{"formula": "cubic MgZn3Se4", "sg": "P-43m, no. 215", "case": "Si_Mg defect, atomically ordered alloy", "xc": "HSE", "dNN(Si–Se) at q = +2 [Å]": 2.31, "silicon displacement from the lattice site in the +2 charge state [Å]": 0.01, "dNN(Si–Se) at q = 0 [Å]": 2.44, "silicon displacement from the lattice site in the 0 charge state [Å]": 1.54}